Calculated properties

[r2SCAN+rVV10] CsKWSe4 (P21/m): calculated E_g = 1.71 eV